Computed values

crystal, system, theory, remark, result
a-HfO2 with an OH site density of 6.7 sites/nm², "reaction Hf(NMe2)4 → HfC8H24N4(H)* (in which the surface's O-H bond parts, with what it took from the surface in brackets; Hf(NMe2)4 = tetrakis(dimethylamido)hafnium) at a full inhibitor layer of p-toluidine (bound by toluidine + OH* → C7H8N* + H2O; 4.2 per nm²), less one molecule per cell,, cell footprint 1.19 nm², gas pressure set to 10 Pa", transition-state theory on HSE06-D3(BJ)//r2SCAN+rVV10, "not checked against measurements; one patch of a glass that a learned potential made; the product can fall back, so it assumes a further step that takes 1 s; with estimated vibrations", "lg(r_net / s⁻¹) per site, competing pathways excluded, T = 150 °C -14.1; lg(r_net / s⁻¹) per site, competing pathways excluded, T = 250 °C -15.4; lg(r_net / s⁻¹) per site, competing pathways excluded, T = 350 °C -16.2"
bare Cu(111), "reaction Ru(tmm)(CO)3 → Ru(tmm)(CO)2* + CO* (Ru(tmm)(CO)3 = tricarbonyl(trimethylenemethane)ruthenium) at a full inhibitor layer of acetylacetone (enol) (bound by Hacac → C5H7O2* + ½ H2; 2.7 per nm²), 1.48 nm² cell, gas at 10 Pa", transition-state theory on optB88-vdW//r2SCAN+rVV10, "not checked against measurements; from a constrained structure, not a true saddle; the inhibitors move aside, over an unknown barrier; the product can fall back, so it assumes a further step that takes 1 s; the top may be a constrained point on the way into the layer; with estimated vibrations", "lg(r_net / s⁻¹) per site, competing pathways excluded, T = 150 °C -9.1"